formula & space group & case & method & result \\
\hline
Ti2TaO6(001) & P4_2/mnm & 17.9 Å film & PBEsol & total magnetic moment per atom 0.00 μ_B/atom \\
InWO4(010) & Cmmm & 14.1 Å film & HSE06 & density of states N(E) averaged over approximately EF ± 0.2 eV 0.241 states/eV per atom \\